RPBE gives Ni₃PtGe₂Si₂ [Pm] a density of states within about 0.4 eV of the Fermi level of 0.300 states/eV per atom.

DFT-LDA gives WMoS2Te2 [Pm] a density of states within about 0.4 eV of the Fermi level of 0.309 states/eV per atom.

LAK gives the (11-20) surface of GaAlN2 [R3m] (9.4 Å film) a calculated smallest direct gap of 2.697 eV.

PET-MAD-S 1.6 (machine-learned potential) predicts that yttrium scandium nitride (YSc₅N₆) [C2/m] has a bulk modulus of 182 GPa.

r2SCAN meta-GGA predicts that a BiPO₄(001) slab [Cmcm] (film 7.2 angstroms in thickness) has an electron affinity of 2.86 eV.

PET-OMAD-S (machine-learned potential) predicts that Sn₄AsP₃ [Pm-3m] has a formation energy of -0.07 eV/atom.

PBE0@PBE predicts that ZnCsBAsPO₈ [P1] has a calculated band gap of 7.00 eV.

DFT (PBE) gives face-centered cubic Pt (remark: doubtful) a density of states within about 0.4 eV of the Fermi level of 1.483 states/eV per atom.